Simulation summary

formula, case, method, remark, result
amorphous In-Ga-Zn-O (In:Ga:Zn = 2:1:3), "Zn atom (bonded to 4 O; 2.61 Å from the defect) (the lower in coupling of 2 such) at an O vacancy holding two H (charge +2; as one H on metal and a hydroxyl; the missing O was bonded to 3 In and 1 Zn; nearest metals In at 2.0 Å, Zn at 2.3 Å, In at 2.4 Å, In at 2.8 Å and Zn at 2.8 Å)", HSE06 on r2SCAN geometries, such values missed their lab check; a learned potential made the glass, C_Q(⁶⁷Zn) -10.6 MHz
H/Ge(111) at a coverage of one H on every top-layer Ge atom, "etch step (*Ge)SiH3 + H2O(g) → *GeH + SiH3(OH)(g) (H2O breaking the last Si-Ge back bond), 1.25 nm² surface cell", RPBE//r2SCAN+rVV10, not checked against measurements, E_ads = E(surface + reactant) − E(surface) − E(reactant) 0.16 eV; E(separated products) − E(separated reactants) -0.44 eV; adsorbed product complex energy with respect to the isolated reactants -0.30 eV; desorption energy of the gas-phase product -0.14 eV
amorphous In-Ga-Zn oxide (In:Ga:Zn = 1:3:6), "O atom (bonded to 2 Ga and 1 Zn; to 2 Ga and 2 Zn without the defect; 3.16 Å from the defect) at an O vacancy with one H 2.5 Å away (charge -1; as H on metal; the missing O was bonded to 1 Ga and 2 Zn; the metals nearest to the vacant site are Zn at 1.3 Å, Ga at 1.7 Å, Ga at 2.8 Å, Zn at 2.9 Å and Zn at 3.4 Å)", HSE06 on r2SCAN geometries, "such values missed their lab check; a learned potential made the glass; metals trap two of the electrons, and in HSE06 such forms are almost never as stable as charge +1", nuclear quadrupole coupling constant C_Q of ¹⁷O 3.66 MHz
dissociation step SiI3OH(a) → SiI3(a) + OH(a) on the Si-terminated (10-11) slab of hexagonal MoSi2, -, RPBE//rev-vdW-DF2, "the surface itself rearranges; the reactant is unbound in this method, so this means little", barrier height from the adsorbed reactant to the transition state 1.35 eV